{"formula": "monoclinic LiIrCl6", "sg": "C2", "xc": "r2SCAN meta-GGA", "Néel point [K]": 148, "mean-field estimate of the ordering temperature [K]": 198, "TCW [K]": 124, "spin wave (SW) bandwidth WSW [meV]": 80, "largest spin-wave velocity [km s⁻¹]": 16, "spin-wave velocity along the slowest direction [km s⁻¹]": 9.0}
{"formula": "trigonal lead ferrocyanide", "sg": "P-3", "xc": "r2SCAN with spin–orbit coupling", "valence-band spin splitting Δv [meV]": 0.00, "valence-band spin-splitting coefficient α [eV Å]": 0.00, "conduction-band spin splitting [meV]": 0.00, "coefficient α of the linear-in-k spin splitting in the conduction band [eV Å]": 0.00}
{"formula": "hexagonal Sr2Ag2BiAs", "sg": "P-6m2", "xc": "r2SCAN+rVV10", "solar absorptance of an opaque sample [%]": 58, "visible light transmittance of a 10 nm film [%]": 22, "width of the photon-energy range with hyperbolic dispersion [eV]": 0.00, "interband ε2 averaged over 800–2500 nm": 4.8}
{"formula": "TlNiO3", "sg": "Pnma", "xc": "r2SCAN+U", "mean Bader basin volume V_Bader of Tl [Å³]": 14.4, "mean Bader basin volume V_Bader of Ni [Å³]": 7.5, "mean Bader basin volume V_Bader of O [Å³]": 10.6}
{"formula": "tetragonal ScHfAs2", "sg": "I41/amd", "xc": "r2SCAN meta-GGA", "ε1 at 633 nm": 6.5, "dielectric loss factor ε″ at 633 nm wavelength": 8.4}
{"formula": "orthorhombic SrCo3(PO4)3", "sg": "Imma", "xc": "r2SCAN+U", "mean Bader effective charge QB of Sr [e]": 1.72, "mean Bader effective charge QB of Co [e]": 1.60, "mean Bader effective charge QB of P [e]": 3.86, "mean Bader effective charge QB of O [e]": -1.51}
{"formula": "orthorhombic KNa4GeAs3", "sg": "Pnma", "xc": "r2SCAN+rVV10", "average electron effective mass [m_e]": 0.54}
{"formula": "orthorhombic Ca2Mg2Zn", "sg": "Cmc21", "xc": "r2SCAN meta-GGA", "bulk elastic modulus [GPa]": 30}
{"formula": "Sc3Hf2Zn3", "sg": "Immm", "xc": "r2SCAN meta-GGA", "ε1 at 633 nm": 1.5, "dielectric loss factor ε″ at 633 nm wavelength": 18}
{"formula": "tetragonal CrNbVO6", "sg": "P42nm", "xc": "r2SCAN+U shifted to the HSE06 gap", "ordinary refractive index at 589 nm": 2.72, "refractive index along the c axis at 589 nm": 2.78}
{"formula": "BaLa2P", "sg": "R-3m", "xc": "r2SCAN+rVV10", "net spin moment [Bohr magnetons per atom]": 0.25}
{"formula": "orthorhombic Y6RuCu5", "sg": "Cmmm", "xc": "r2SCAN meta-GGA", "imaginary part of the dielectric constant due to interband transitions at 0.5 eV": 73, "imaginary part of the dielectric constant due to interband transitions at 0.75 eV": 32, "imaginary part of the dielectric constant due to interband transitions at 1 eV": 22, "imaginary part of the dielectric constant due to interband transitions at 1.25 eV": 13, "imaginary part of the dielectric constant due to interband transitions at 1.5 eV": 9.2, "imaginary part of the dielectric constant due to interband transitions at 2 eV": 10}
{"formula": "ScMgIn", "sg": "P-62m", "xc": "r2SCAN meta-GGA", "mean Bader basin volume V_Bader of Sc [Å³]": 14.6, "mean Bader basin volume V_Bader of Mg [Å³]": 7.6, "mean Bader basin volume V_Bader of In [Å³]": 46.2}
{"formula": "monoclinic Ti8CO3", "sg": "C2/m", "xc": "r2SCAN meta-GGA", "lightness in the CIE L*a*b* color space": 75, "CIE a*": 0.00, "CIE 1976 b* coordinate": 4, "C*ab": 4}
{"formula": "tetragonal Hf4ZrN4", "sg": "I4/m", "xc": "r2SCAN meta-GGA", "bulk elastic modulus [GPa]": 238}
{"formula": "tetragonal Sr2MgCu4Si3", "sg": "P-4m2", "xc": "r2SCAN meta-GGA", "electron occupation of the 3d subshell per copper atom": 9.7, "centroid of the occupied Cu 3d PDOS (EF = 0) [eV]": -3.43, "electron occupation of the 3p subshell per silicon atom": 3.7, "centroid of the occupied Si 3p PDOS (EF = 0) [eV]": -2.65}
{"formula": "orthorhombic BiCr2WO8", "sg": "Cmmm", "xc": "r2SCAN+U", "Cr-projected spin moment magnitude from a calculation with spin-orbit coupling [μB]": 2.41, "total spin mag. moment incl. SO coupling [μB per formula unit]": 0.27}
{"formula": "triclinic CaVO3", "sg": "P-1", "xc": "r2SCAN+U", "density ρ [g/cc]": 4.28, "measured": "CaVO3 (perovskite type, Pnma): density = 4.291 g/cm³ (X-ray cell volume)"}
{"formula": "orthorhombic Ba3Ga2Si3", "sg": "Cmcm", "xc": "r2SCAN meta-GGA", "Vzz at the Ga nucleus [×10²¹ V/m²]": -2.69, "EFG asymmetry parameter η at the Ga site": 0.20, "unsigned quadrupole coupling constant (QCC) of Ga [MHz]": 11.1, "maximum gallium nuclear quadrupole resonance (NQR) frequency [MHz]": 5.59}
{"formula": "orthorhombic LiLaNp2O8", "sg": "Cmmm", "xc": "r2SCAN+U", "Np–O nearest-neighbor distance [angstrom]": 1.92, "Li–O nearest-neighbor distance [angstrom]": 2.24, "La–O nearest-neighbor distance [angstrom]": 2.39}
{"formula": "Ca3Ga2P4", "sg": "Pnnm", "xc": "r2SCAN meta-GGA", "B [GPa]": 53.6}
{"formula": "orthorhombic BaNp2S4", "sg": "Cmcm", "xc": "r2SCAN+rVV10", "centroid of the occupied S 3p PDOS (EF = 0) [eV]": -3.34}
{"formula": "monoclinic Tl3Y2CrSe6", "sg": "C2/m", "xc": "r2SCAN+rVV10", "heat of formation [eV atom⁻¹]": -1.27}
{"formula": "InAsS3", "sg": "Cmc21", "xc": "r2SCAN+rVV10", "remark": "elastically unstable", "second-order elastic constant C11 [GPa]": 125, "second-order elastic constant C12 [GPa]": 17.5, "second-order elastic constant C13 [GPa]": 39.7, "second-order elastic constant C22 [GPa]": 40.4, "second-order elastic constant C23 [GPa]": 10.2, "second-order elastic constant C33 [GPa]": 103}
{"formula": "stillwellite-type barium borophosphate", "xc": "r2SCAN meta-GGA", "energy above the convex hull [meV atom⁻¹]": 0.0, "cohesive energy per atom [eV atom⁻¹]": 6.13, "density ρ [g/cc]": 4.18}
{"formula": "orthorhombic LiTl2PS4", "sg": "Fddd", "xc": "r2SCAN+rVV10", "energy above the convex hull [meV atom⁻¹]": 57, "cohesive energy per atom [eV atom⁻¹]": 3.42, "density ρ [g/cc]": 4.79, "formation energy per atom including spin-orbit coupling [eV atom⁻¹]": -0.603}
{"formula": "rhombohedral RbGdTe2", "sg": "R-3m", "xc": "r2SCAN+rVV10", "n-type DOS effective mass [m_e]": 1.1, "effective DOS Nc (T = 300 K) [per cm³]": 2.9e+19, "energy difference from the first conduction band to the next with the same spin [eV]": 0.17, "hole eff. mass [m_e]": 0.61, "density of states effective mass of holes [m_e]": 1.1, "effective DOS Nv (T = 300 K) [per cm³]": 3e+19}
{"formula": "monoclinic Tl2InPuCl8", "sg": "P2/m", "xc": "r2SCAN+rVV10", "In–Cl nearest-neighbor distance [angstrom]": 2.42, "Pu–Cl nearest-neighbor distance [angstrom]": 2.68, "Tl–Cl nearest-neighbor distance [angstrom]": 3.08}
{"formula": "monoclinic TiTaS4", "sg": "C2/m", "xc": "r2SCAN+rVV10", "second-order elastic constant C46 [GPa]": -25.2}
{"formula": "orthorhombic LaPt", "sg": "Cmcm", "xc": "r2SCAN meta-GGA", "La-5d N(EF) per eV per La atom": 0.92, "La-4f N(EF) per eV per La atom": 0.093, "Pt-5d N(EF) per eV per Pt atom": 0.12}
{"formula": "SrLaON", "sg": "R3m", "xc": "r2SCAN meta-GGA", "Vzz at the Sr nucleus [×10²¹ V/m²]": -1.48, "EFG asymmetry parameter η at the Sr site": 0.00, "unsigned quadrupole coupling constant (QCC) of Sr [MHz]": 10.9, "maximum strontium nuclear quadrupole resonance (NQR) frequency [MHz]": 1.82, "Vzz at the La nucleus [×10²¹ V/m²]": 8.23, "EFG asymmetry parameter η at the La site": 0.00}
{"formula": "triclinic Sr3Si2B6O16", "sg": "P-1", "xc": "r2SCAN meta-GGA", "mean Bader effective charge QB of Sr [e]": 1.69, "mean Bader effective charge QB of Si [e]": 3.33, "mean Bader effective charge QB of B [e]": 2.44, "mean Bader effective charge QB of O [e]": -1.65}